Simulation summary

At the hybrid DFT (HSE06) level, gallium on the tin site in Mg8SiSn3 in Pm-3m, No. 221 (substitution level 1/6) (remark: doubtful: it includes the strain energy of another functional's geometry) shows a substitution energy E_sub of 0.54 eV. At the GAM level, the (100) surface of CuIn2AsSe2 in I-4m2 (8.4 Å film) shows an EA of 4.33 eV. At the DFT-PBEsol level, GeHfMo(001) in Pnma, No. 62 (12.4 Å thin film) shows a work function of 4.39 eV. At the hybrid DFT (HSE06) level, the (100) surface of SrLaAgSe3 in P21/m (15.3 Å film) shows an ionisation energy of 5.79 eV. According to SOGGA, Pb2SeTe(11-20) in R3m, No. 160 (6.5 Å thin film) has a specific surface energy of 0.36 J m-2. At the MACE-MPA-0 (machine-learned potential) level, Lu4CO3 in Pm-3m shows an atomic volume of 13.5 Å^3/atom. According to HSE12, HgPb2Sr4(0001) in R-3m, No. 166 (9.2 Å thin film) has a calculated direct gap E_g,dir of 0.838 eV. According to hybrid DFT (HSE06), the (110) surface of Co2Pt in I4/mmm (5.6 Å film) has a calculated VBM–CBM gap of 0.00 eV. According to SevenNet-0 (machine-learned potential), hafnium on the barium site (site 1 of 3) in Ba5O15Ta4 in P-3m1, No. 164 (substitution level 1/5) has a substitution energy E_sub of 2.94 eV. According to r2SCAN+D3(BJ)-ATM, CdMgTe4Zn2(11-20) in R3m, No. 160 (4.4 Å thin film) has an EA of 2.95 eV. At the optPBE-vdW level, a neutral Hf vacancy (next to 2 B and 3 N) in Hf4BN2 in Cmcm (42-atom cell, from the pure elements) (remark: doubtful: it includes the strain energy of another functional's geometry) shows an energy of formation of 3.36 eV. According to r2SCAN+rVV10, the (001) surface of LaCrS3 in Pnma (6.5 Å film) has an ionisation energy of 4.96 eV. According to DFT (r2SCAN), neutral nitrogen at an interstitial site in AgAuMg2 in P4/mmm, No. 123 (32-atom supercell) has an electronic density of states near the Fermi level (within about 0.4 eV) of 0.278 states/eV per atom. According to DFT (r2SCAN), As substituting for P (next to 4 Cu and 3 Zr) in Zr2Cu2P3 in P-1 (1 in 12) has a substitution energy E_sub of 0.58 eV. At the DFT (r2SCAN) level, tin on the antimony site (site 1 of 2) in BiCa8Sb5 in I-4, No. 82 (substitution level 1/10) shows a substitution energy E_sub of 1.39 eV. At the HISS+SOC level, Ba3Lu2O6 in I4/mmm, No. 139 (remark: doubtful) shows a harmonic mean of the directional hole effective masses of 1.517 m₀.